tetragonal AgGdOTe (space group P4/nmm) by PBEsol+U+SOC → net magnetization 1.7 μ_B/atom
WV2S2Se4 (space group P3m1) by PBEsol → net magnetization 0.2 μ_B/atom